DFT results

Task: estimate the r2SCAN+rVV10 result for Hf$_{0.5}$Zr$_{0.5}$O$_2$ in the tetragonal P42/nmc phase with 12.5% aluminum and 6.25% tungsten substitution on the cation sublattice (stress-free, one quasi-random Hf13Zr13Al4W2O64 cell) (remark: the tetragonal cell is distorted, and is tetragonal only on average).
Answer: effective number of nearest neighbors of Al 4.5, mean bond distance of Al to its bonded neighbours 1.850 Å, effective number of nearest neighbors of Hf 6.5, mean bond distance of Hf to its bonded neighbours 2.124 Å, effective number of nearest neighbors of Zr 6.3 and mean bond distance of Zr to its bonded neighbours 2.129 Å

Q: What does r2SCAN+rVV10 give for Hf$_{0.5}$Zr$_{0.5}$O$_2$ in the tetragonal P42/nmc phase with 3.12% aluminum and 3.12% tantalum substitution on the cation sublattice (stress-free, one quasi-random Hf15Zr15AlTaO64 cell)?
A: The effective number of nearest neighbors of Al is 4.0, the mean bond distance of Al to its bonded neighbours is 1.825 Å, the effective number of nearest neighbors of Hf is 6.4, the mean bond distance of Hf to its bonded neighbours is 2.128 Å, the effective number of nearest neighbors of Zr is 6.5 and the mean bond distance of Zr to its bonded neighbours is 2.142 Å.

Task: estimate the r2SCAN+rVV10 result for Al-doped tetragonal (P42/nmc) ZrO$_2$ with Al on 6.25% of cation sites and compensating vacancies on 1.56% of O sites (clamped to the polar phase's (001) plane at -2% biaxial strain, in its own lowest orientation, one quasi-random Zr30Al2O63 cell).
Answer: effective number of nearest neighbors of Al 4.0, mean bond distance of Al to its bonded neighbours 1.818 Å, effective number of nearest neighbors of Zr 6.7, mean bond distance of Zr to its bonded neighbours 2.139 Å, effective number of nearest neighbors of O 3.2 and mean bond distance of O to its bonded neighbours 2.111 Å

Task: estimate the r2SCAN+rVV10 result for layered hexagonal phase of AlN with an indium cation fraction of 33.3%, constrained to stay flat (clamped to the wurtzite phase's (0001) plane at -1% biaxial strain, one quasi-random Al32In16N48 cell).
Answer: effective number of nearest neighbors of Al 3.3, mean bond distance of Al to its bonded neighbours 1.809 Å, effective number of nearest neighbors of In 3.3, mean bond distance of In to its bonded neighbours 2.031 Å, effective number of nearest neighbors of N 3.0 and mean bond distance of N to its bonded neighbours 1.848 Å